First-principles data

We ran HSE on Ga₂STe₂ (I4₁md) and found that its ρ is 4.098 g/cm³, its average nearest-neighbor distance ⟨dNN⟩ is 2.400 Å, its unit-cell parameter a is 7.453 Å, its c-axis lattice parameter is 12.45 Å and its first-shell ⟨d⟩ at the Ga site is 2.246 Å.
When InAl7N5As3 (Pm) is calculated with r²SCAN, the ρ is 4.156 g/cm³, the average nearest-neighbor distance ⟨dNN⟩ is 2.029 Å, the unit-cell parameter a is 6.056 Å, the b is 3.490 Å, the c-axis lattice parameter is 11.31 Å and the β angle of the conventional unit cell is 90.67 deg.
We ran r²SCAN on V3WSi2C2 (P3m1) and found that its ρ is 7.442 g/cm³, its average nearest-neighbor distance ⟨dNN⟩ is 2.173 Å, its unit-cell parameter a is 3.010 Å, its c-axis lattice parameter is 11.86 Å and its average distance from the Si site to its 12 nearest neighbors is 2.773 Å.
When KSrHf2O6 (P4/mmm) is calculated with GGA-PBEsol, the ρ is 6.870 g/cm³, the average nearest-neighbor distance ⟨dNN⟩ is 2.226 Å, the unit-cell parameter a is 5.833 Å, the c-axis lattice parameter is 4.118 Å and the average distance from the Hf site to its 6 nearest neighbors is 2.062 Å.
In experiments on NaBO2 (hexagonal, R-3c), the density is 2.464 g/cm³. When sodium metaborate (I4̄2d) is calculated with r²SCAN, the ρ is 3.236 g/cm³, the average nearest-neighbor distance ⟨dNN⟩ is 1.687 Å, the unit-cell parameter a is 4.607 Å, the c-axis lattice parameter is 6.363 Å and the average distance from the Na site to its 4 nearest neighbors is 2.267 Å.
We ran r²SCAN on CsZnAs (P4/nmm) and found that its ρ is 5.265 g/cm³, its average nearest-neighbor distance ⟨dNN⟩ is 2.915 Å, its unit-cell parameter a is 4.407 Å and its average distance from the Zn site to its 4 nearest neighbors is 2.613 Å.
We ran GGA-PBEsol on Zr2Mo (Fmmm) and found that its ρ is 7.930 g/cm³, its average nearest-neighbor distance ⟨dNN⟩ is 2.833 Å, its unit-cell parameter a is 4.728 Å, its b is 4.749 Å, its c-axis lattice parameter is 10.38 Å and its average distance from the Mo site to its 8 nearest neighbors is 2.838 Å.
We ran r²SCAN on full-Heusler VRu₂Si (remark: not the ground state) and found that its ρ is 9.066 g/cm³, its average nearest-neighbor distance ⟨dNN⟩ is 2.557 Å, its unit-cell parameter a is 5.906 Å and its average distance from the V site to its 8 nearest neighbors is 2.557 Å.
When Pt6ZnGa (Cmmm) is calculated with r²SCAN, the ρ is 18.10 g/cm³, the average nearest-neighbor distance ⟨dNN⟩ is 2.747 Å, the unit-cell parameter a is 5.612 Å, the b is 7.600 Å, the c-axis lattice parameter is 5.617 Å and the average distance from Zn to its 12 nearest neighbors is 2.769 Å.
When K2TaNbO6 (R3) is calculated with r²SCAN, the ρ is 4.894 g/cm³, the average nearest-neighbor distance ⟨dNN⟩ is 2.066 Å, the unit-cell parameter a is 5.448 Å, the c-axis lattice parameter is 17.75 Å, the average distance from Nb to its 6 nearest neighbors is 2.006 Å and the average distance from Ta to its 6 nearest neighbors is 2.002 Å.
We ran r²SCAN on MgLaAgSiGe (C222₁) and found that its ρ is 5.895 g/cm³, its average nearest-neighbor distance ⟨dNN⟩ is 2.687 Å, its unit-cell parameter a is 6.118 Å, its b is 11.20 Å, its c-axis lattice parameter is 6.114 Å and its average distance from Si to its 5 nearest neighbors is 2.605 Å.
When Pd₂CoNi (C2/m) is calculated with r²SCAN, the ρ is 10.40 g/cm³, the average nearest-neighbor distance ⟨dNN⟩ is 2.618 Å, the unit-cell parameter a is 8.607 Å, the b is 2.680 Å, the c-axis lattice parameter is 4.649 Å and the β angle of the conventional unit cell is 100.2 deg.
When TiPd2Cu (I4/mmm) is calculated with r²SCAN, the ρ is 9.570 g/cm³, the average nearest-neighbor distance ⟨dNN⟩ is 2.689 Å, the unit-cell parameter a is 3.895 Å, the c-axis lattice parameter is 7.418 Å and the average distance from the Ti site to its 12 nearest neighbors is 2.711 Å.
We ran r²SCAN on NbV₂Al (I4/mmm) and found that its ρ is 6.104 g/cm³, its average nearest-neighbor distance ⟨dNN⟩ is 2.663 Å, its unit-cell parameter a is 4.488 Å, its c-axis lattice parameter is 11.98 Å, its average distance from V to its 8 nearest neighbors is 2.667 Å and its average distance from Nb to its 8 nearest neighbors is 2.699 Å.
We ran r²SCAN on ordered Al₀.₅In₀.₅Se (P4/mmm) and found that its ρ is 5.428 g/cm³, its average nearest-neighbor distance ⟨dNN⟩ is 2.831 Å, its average distance from In to its 6 nearest neighbors is 2.841 Å and its average distance from Al to its 6 nearest neighbors is 2.841 Å.
When Ga6PAs3Sb2 (P-4m2) is calculated with r²SCAN, the ρ is 5.240 g/cm³, the average nearest-neighbor distance ⟨dNN⟩ is 2.483 Å, the unit-cell parameter a is 4.092 Å, the c-axis lattice parameter is 17.36 Å and the average distance from the Ga site to its 4 nearest neighbors is 2.508 Å.